Computed values

At the r²SCAN with HSE06 band edges level, an antimony dopant on a tin site in inverse spinel Mg2SnO4 in Imma, orthorhombic (remark: further charges may be stable) shows an unpaired electron number in the q = +1 state of 0.00 and an unpaired electron number in the q = 0 state of 1.

According to r²SCAN with HSE06 band edges, a silicon dopant on a boron site in beta-SnB4O7 (Wyckoff position 4b at (0.12, 0.67, 0.45)) has an unpaired electron number in the q = +1 state of 0.00, an unpaired electron number in the q = 0 state of 1 and an unpaired electron number in the q = -1 state of 0.00.